Calculated properties

Compound, Symmetry, Functional, Remark, Mixing energy relative to Sn3SiO8 and Hf3SiO8 in the R-3 structure [meV per atom]
HfSn2SiO8, P-1, MACE-MPA-0 (machine-learned potential), doubtful: the cell and its end members may not have kept one structure, 3.134